Computed values

Task: estimate the MACE-MPA-0 (machine-learned potential) result for Ta3Nb3Pb2 (Pmm2).
Answer: G_H 59.27 GPa and polycrystalline Young's modulus (Hill) 157.9 GPa

Q: What does PET-MAD-S 1.6 (machine-learned potential) give for W4Mo3 (Fmm2)?
A: The G_H is 113.8 GPa, the polycrystalline Young's modulus (Hill) is 289.2 GPa, the ν (Hill average) is 0.270, the longitudinal sound velocity v_l (polycrystalline) is 4.865 km/s, the polycrystalline transverse sound velocity is 2.730 km/s and the θ_D from the mean sound velocity is 359.8 K.

Task: estimate the PET-OMat-S (machine-learned potential) result for Pb7Se6Te (C2/m).
Answer: G_H 22.00 GPa, polycrystalline Young's modulus (Hill) 56.35 GPa, ν (Hill average) 0.281, longitudinal sound velocity v_l (polycrystalline) 3.020 km/s, polycrystalline transverse sound velocity 1.667 km/s and θ_D from the mean sound velocity 176.6 K

Q: What does SevenNet-l3i5 (machine-learned potential) give for NbGe2 (I4/mmm)?
A: The G_H is 80.97 GPa, the polycrystalline Young's modulus (Hill) is 202.0 GPa, the single-crystal elastic constant C11 is 231.8 GPa, the single-crystal elastic constant C12 is 108.1 GPa, the single-crystal elastic constant C13 is 64.90 GPa and the single-crystal elastic constant C33 is 260.4 GPa.

Q: What does PET-OMAD-S (machine-learned potential) give for Zn3Hg3S3TeSe2 (P31m)?
A: The G_H is 19.22 GPa, the polycrystalline Young's modulus (Hill) is 51.88 GPa, the single-crystal elastic constant C11 is 82.33 GPa, the single-crystal elastic constant C12 is 46.06 GPa, the single-crystal elastic constant C13 is 38.95 GPa and the single-crystal elastic constant C33 is 106.2 GPa.

Task: estimate the PBEsol result for ordered In0.5Al0.5N (Cm).
Answer: G_H 78.00 GPa and polycrystalline Young's modulus (Hill) 202.0 GPa

Q: What does SevenNet-l3i5+D3(BJ) (machine-learned potential) give for 2H-silicon carbide (P63mc) (wurtzite starting geometry)?
A: The G_H is 122.7 GPa, the polycrystalline Young's modulus (Hill) is 311.1 GPa, the single-crystal elastic constant C11 is 401.4 GPa, the single-crystal elastic constant C12 is 161.8 GPa, the single-crystal elastic constant C13 is 103.9 GPa and the single-crystal elastic constant C33 is 469.3 GPa.
Experiment gives SiC (4H, P63mc) a Young's modulus of 480 GPa (single crystal, 298 K, p-type layer, doubly-clamped beams, resonant beam frequency). Experiment gives SiC (phase not stated) a shear modulus of 174 GPa.

Task: estimate the SevenNet-l3i5 (machine-learned potential) result for germanium dioxide (GeO2) (C2/m).
Answer: G_H 58.73 GPa and polycrystalline Young's modulus (Hill) 157.2 GPa
In experiments on GeO2 (amorphous), the Young's modulus is 43 GPa. In experiments on GeO2 (rutile structure, P42/mnm), the shear modulus is 150.8 GPa (298 K, isotropic average).

Q: What does MACE-MPA-0 (machine-learned potential) give for ZnGeSi2P4 (I-4) (remark: doubtful: it relaxed to a cell whose proportions differ from the given one's by over 8%)?
A: The G_H is 9.68 GPa, the polycrystalline Young's modulus (Hill) is 27.63 GPa, the single-crystal elastic constant C11 is 86.45 GPa, the single-crystal elastic constant C12 is 47.44 GPa, the single-crystal elastic constant C13 is 55.40 GPa and the single-crystal elastic constant C33 is 82.23 GPa.

Task: estimate the PBEsol result for ordered Ge0.25Si0.75 (Cmcm).
Answer: G_H 59.39 GPa, polycrystalline Young's modulus (Hill) 145.3 GPa, ν (Hill average) 0.223, Vickers hardness predicted by an empirical model 8.968 GPa and longitudinal sound velocity v_l (polycrystalline) 7.267 km/s

Task: estimate the MACE-MPA-0 (machine-learned potential) result for Bi2ScAlO6 (C2/m).
Answer: G_H 71.78 GPa, polycrystalline Young's modulus (Hill) 177.0 GPa, ν (Hill average) 0.233, longitudinal sound velocity v_l (polycrystalline) 5.259 km/s, polycrystalline transverse sound velocity 3.102 km/s and θ_D from the mean sound velocity 434.7 K

Task: estimate the PET-OMat-S (machine-learned potential) result for ordered HfSi0.75Ge0.25 (P2/m).
Answer: G_H 40.00 GPa, polycrystalline Young's modulus (Hill) 107.8 GPa, ν (Hill average) 0.348, longitudinal sound velocity v_l (polycrystalline) 4.145 km/s, polycrystalline transverse sound velocity 2.002 km/s and θ_D from the mean sound velocity 255.1 K

Task: estimate the PBE result for Ga2AlP2Sb (P3m1).
Answer: G_H 37.83 GPa, polycrystalline Young's modulus (Hill) 94.81 GPa, single-crystal elastic constant C11 118.7 GPa, single-crystal elastic constant C12 41.69 GPa, single-crystal elastic constant C13 30.21 GPa and single-crystal elastic constant C33 134.9 GPa

Q: What does MACE-MPA-0 (machine-learned potential) give for L12 NbRu3?
A: The G_H is 98.31 GPa, the polycrystalline Young's modulus (Hill) is 260.5 GPa, the single-crystal elastic constant C11 is 343.3 GPa, the single-crystal elastic constant C12 is 200.2 GPa, the single-crystal elastic constant C44 is 121.6 GPa and the ν (Hill average) is 0.325.

Task: estimate the SevenNet-0 (machine-learned potential) result for ScLuSi2O7 (C2).
Answer: G_H 65.27 GPa, polycrystalline Young's modulus (Hill) 170.8 GPa, ν (Hill average) 0.308, longitudinal sound velocity v_l (polycrystalline) 7.017 km/s, polycrystalline transverse sound velocity 3.693 km/s and θ_D from the mean sound velocity 533.4 K

Q: What does r2SCAN give for ZrGeTe (P4/nmm)?
A: The G_H is 35.73 GPa, the polycrystalline Young's modulus (Hill) is 83.20 GPa, the single-crystal elastic constant C11 is 170.9 GPa, the single-crystal elastic constant C12 is 39.11 GPa, the single-crystal elastic constant C13 is 19.64 GPa and the single-crystal elastic constant C33 is 24.76 GPa.

Task: estimate the r2SCAN result for CsO3Cl (R3m).
Answer: G_H 9.66 GPa, polycrystalline Young's modulus (Hill) 24.58 GPa, single-crystal elastic constant C11 35.94 GPa, single-crystal elastic constant C12 12.98 GPa and single-crystal elastic constant C13 12.04 GPa

Task: estimate the SevenNet-0 (machine-learned potential) result for W3Sb7 (Im-3m).
Answer: G_H 30.57 GPa, polycrystalline Young's modulus (Hill) 84.62 GPa, single-crystal elastic constant C11 153.9 GPa, single-crystal elastic constant C12 105.2 GPa, single-crystal elastic constant C44 35.60 GPa and ν (Hill average) 0.384

Q: What does PBEsol give for HfZr2O6 (C2)?
A: The G_H is 9.83 GPa, the polycrystalline Young's modulus (Hill) is 26.75 GPa, the ν (Hill average) is 0.360, the longitudinal sound velocity v_l (polycrystalline) is 3.641 km/s and the polycrystalline transverse sound velocity is 1.702 km/s.

Task: estimate the r2SCAN result for SrAlGeH (P3m1).
Answer: G_H 43.51 GPa, polycrystalline Young's modulus (Hill) 102.8 GPa, single-crystal elastic constant C11 144.2 GPa, single-crystal elastic constant C12 36.50 GPa and single-crystal elastic constant C13 20.81 GPa

Task: estimate the PET-OMat-S (machine-learned potential) result for Mo3CrN4 (P-6m2) (P3m1-ordered, unlike-pair fraction 6%).
Answer: G_H 198.1 GPa, polycrystalline Young's modulus (Hill) 488.7 GPa, highest phonon frequency at q = 0 for the cell used in the calculation 573.1 cm^-1, energy relative to the P-3m1 ordering -0.420 meV/atom, ν (Hill average) 0.234 and longitudinal sound velocity v_l (polycrystalline) 8.183 km/s

Q: What does PET-OMat-S+D3(BJ) (machine-learned potential) give for ZnMnTe2 (Cm)?
A: The G_H is 12.00 GPa, the polycrystalline Young's modulus (Hill) is 32.97 GPa, the highest phonon frequency at q = 0 for the cell used in the calculation is 201.9 cm^-1, the ν (Hill average) is 0.374, the longitudinal sound velocity v_l (polycrystalline) is 3.350 km/s and the polycrystalline transverse sound velocity is 1.504 km/s.

Q: What does PET-OMat-S (machine-learned potential) give for Mo3Ni2Si10 (I4/mmm)?
A: The G_H is 96.77 GPa, the polycrystalline Young's modulus (Hill) is 242.2 GPa, the single-crystal elastic constant C11 is 253.1 GPa, the single-crystal elastic constant C12 is 117.4 GPa, the single-crystal elastic constant C13 is 102.9 GPa and the single-crystal elastic constant C33 is 310.0 GPa.

Q: What does PET-OMAD-S (machine-learned potential) give for Ti2NbW3Al10 (P4mm)?
A: The G_H is 55.84 GPa, the polycrystalline Young's modulus (Hill) is 147.7 GPa, the single-crystal elastic constant C11 is 175.1 GPa, the single-crystal elastic constant C12 is 157.6 GPa, the single-crystal elastic constant C13 is 89.60 GPa and the single-crystal elastic constant C33 is 224.4 GPa.